Simulation summary

r2SCAN+rVV10 run on orthorhombic Sc2TeS2 (#71) finished: average linear coefficient of thermal expansion (CTE) at 100 K = 4.5 ×10⁻⁶ K⁻¹, average linear coefficient of thermal expansion (CTE) at 200 K = 7.7 ×10⁻⁶ K⁻¹, average linear coefficient of thermal expansion (CTE) at room temperature = 8.7 ×10⁻⁶ K⁻¹, average linear coefficient of thermal expansion (CTE) at 400 K = 9.1 ×10⁻⁶ K⁻¹, average linear coefficient of thermal expansion (CTE) at 500 K = 9.3 ×10⁻⁶ K⁻¹, average linear coefficient of thermal expansion (CTE) at 700 K = 9.5 ×10⁻⁶ K⁻¹
r2SCAN run on Ag2GaAlO4 (P-3m1) finished: average linear coefficient of thermal expansion (CTE) at 1000 K = 10.2 ×10⁻⁶ K⁻¹, average linear coefficient of thermal expansion (CTE) at 1300 K = 10.4 ×10⁻⁶ K⁻¹